DFT results

orthorhombic CaTi2O4 (010) covered by cubic LaPd3 (111); r²SCAN+rVV10; ideal work of separation (W_sep) 1.90 J m-2; shortest film–substrate distance 2.22 Å; work function of the film minus that of the substrate -0.343 eV
rhombohedral thorium(IV) nitride (0001) covered by cubic boron arsenide (111)A, fit 2; r²SCAN+rVV10; ideal work of separation (W_sep) 2.32 J m-2; shortest film–substrate distance 1.47 Å; dipole potential step across the interface 0.696 eV
monoclinic lanthanum oxyorthosilicate (100) covered by face-centered cubic aluminum (111); r²SCAN+rVV10; shortest film–substrate distance 1.83 Å; dipole potential step across the interface 2.32 eV
MgBe2Te3 (010) surface (space group Cc); DFT (r2SCAN); E_surf 0.4 J m-2